Calculated properties

Formula & Symmetry & Case & Functional & Remark & Substitution energy [eV] \\
\hline
Ba$_2$IrO$_4$ & I4/mmm & cadmium-for-iridium substitution ($\mathrm{Cd_{Ir}}$), 1 in 5 & SOGGA & doubtful: it includes the strain energy of another functional's geometry & -1.35 \\